Computed values

C10H6AgNO2 (P-1) was studied in r2SCAN+rVV10, where its shortest C–H bond length equals 1.08 angstrom, its shortest C–O bond length equals 1.25 angstrom, its shortest C–N bond length equals 1.31 angstrom, its shortest C–C distance equals 1.37 angstrom and its shortest Ag–O bond length equals 2.18 angstrom. Within r2SCAN+rVV10, Tl3ErSc2Te6 (C2/m) (remark: 4f levels left out) is found to have a hull distance of 3 meV/atom, a mass density of 7.10 g/cm³ and a formation energy with SOC of -1.086 eV atom⁻¹.